Task: estimate the r2SCAN result for a (110)-oriented ordered MgSe0.5Te0.5 surface [I-42d] (17.5 Å film).
Answer: ionization energy 6.2 eV

Task: estimate the optB88-vdW result for a neutral vanadium vacancy (Vac_{V}) in VMo5Ge2 [P-4m2] (32-atom cell).
Answer: electronic DOS in a window of about ±0.4 eV centered on the Fermi energy 0.566 states/eV per atom